Calculated properties

- CoIr5Ni3 in P31m: PBEsol mean density of states in a window of roughly ±0.4 eV centred on EF 1.397 states/eV per atom, spin polarisation of the electronic states near the Fermi level -9.94 %, G_VRH 168.1 GPa, E_VRH 425.9 GPa, maximum zone-centre vibrational frequency of the computational cell 267.6 cm-1, maximum local spin moment 0.780 μ_B
- Nb6As5P in P-62m: SCAN mean density of states in a window of roughly ±0.4 eV centred on EF 0.282 states/eV per atom
- PtTe in Cmcm: PBEsol mean density of states in a window of roughly ±0.4 eV centred on EF 0.538 states/eV per atom, maximum zone-centre vibrational frequency of the computational cell 161.6 cm-1
- La3Tl2 in Immm, orthorhombic: PBEsol mean density of states in a window of roughly ±0.4 eV centred on EF 1.046 states/eV per atom, maximum zone-centre vibrational frequency of the computational cell 117.4 cm-1
- Ti3Ag5 in Amm2, orthorhombic: optB88-vdW mean density of states in a window of roughly ±0.4 eV centred on EF 0.974 states/eV per atom, spin polarisation of the electronic states near the Fermi level 4.80 %, maximum local spin moment 1.096 μ_B
- NbS in P-6m2, hexagonal: MS-PBEl mean density of states in a window of roughly ±0.4 eV centred on EF 0.598 states/eV per atom
- MnCo2In3 in P4/mmm, tetragonal: rVV10 mean density of states in a window of roughly ±0.4 eV centred on EF 0.740 states/eV per atom, spin polarisation of the electronic states near the Fermi level -9.73 %, maximum local spin moment 2.855 μ_B
- Pt3Se4Te2 in C2/m, monoclinic: r²SCAN+D3(BJ) mean density of states in a window of roughly ±0.4 eV centred on EF 0.291 states/eV per atom
- Ti3C2Ge MAX phase, (0001)-plane biaxial strain: -0.8%: PBEsol mean density of states in a window of roughly ±0.4 eV centred on EF 0.312 states/eV per atom, strain energy per atom 2.094 meV/atom, half-trace of the in-plane stress tensor (compression negative) -3.440 GPa
- LaHfGe in Fmmm: HSE06 mean density of states in a window of roughly ±0.4 eV centred on EF 0.954 states/eV per atom
- LaRh2PtB in P4/mmm, tetragonal: HSE06 mean density of states in a window of roughly ±0.4 eV centred on EF 0.119 states/eV per atom
- SrTiPt2 in Cmmm, orthorhombic: rev-vdW-DF2 mean density of states in a window of roughly ±0.4 eV centred on EF 0.661 states/eV per atom
- HfCuGa in P-6m2, hexagonal, keeping the HfAuGa lattice: SCAN+rVV10 (remark: doubtful: it relaxed to a cell whose proportions differ from the given one's by over 8%) mean density of states in a window of roughly ±0.4 eV centred on EF 0.350 states/eV per atom
- Ti2VCu in P42/mmc: BEEF-vdW mean density of states in a window of roughly ±0.4 eV centred on EF 1.165 states/eV per atom
- ordered Sr1.5Ca0.5Pt3Cu in R3m, rhombohedral: PBEsol mean density of states in a window of roughly ±0.4 eV centred on EF 0.469 states/eV per atom, G_VRH 51.15 GPa, E_VRH 134.5 GPa, maximum zone-centre vibrational frequency of the computational cell 220.8 cm-1, ΔE_mix vs. R-3m Ca2Pt3Cu and R-3m Sr2Pt3Cu 3.998 meV/atom, Poisson's ratio (Voigt–Reuss–Hill average) 0.315
- Sc3CoPt2 in P4/mmm, tetragonal: BEEF-vdW mean density of states in a window of roughly ±0.4 eV centred on EF 0.599 states/eV per atom, spin polarisation of the electronic states near the Fermi level 4.72 %, maximum local spin moment 1.054 μ_B
- Nb8Cu3Ag in I4mm, tetragonal: LDA mean density of states in a window of roughly ±0.4 eV centred on EF 0.796 states/eV per atom
- NiRh3Al8 in Pm-3m, cubic: MS-B86bl mean density of states in a window of roughly ±0.4 eV centred on EF 0.449 states/eV per atom
- ZrSe in Pnma, orthorhombic, keeping the TiSe lattice: r²SCAN+D3(BJ)-ATM+SOC mean density of states in a window of roughly ±0.4 eV centred on EF 0.328 states/eV per atom
- RuNi3Si8 in Pm-3m, cubic: HSE06 mean density of states in a window of roughly ±0.4 eV centred on EF 0.170 states/eV per atom
- HfGe in Pnma, orthorhombic: OFR2 mean density of states in a window of roughly ±0.4 eV centred on EF 0.275 states/eV per atom
- K2AuBr4 in P4/mmm, tetragonal: MS-PBEl (remark: doubtful: a missing or small moment may come from starting with too little spin, or none) mean density of states in a window of roughly ±0.4 eV centred on EF 0.336 states/eV per atom
- SnGe5SiC in Pm, monoclinic: optB86b-vdW mean density of states in a window of roughly ±0.4 eV centred on EF 0.110 states/eV per atom
- Sc6Sn2SiTe3 in C2/m, monoclinic, 1.5 GPa: r²SCAN mean density of states in a window of roughly ±0.4 eV centred on EF 0.244 states/eV per atom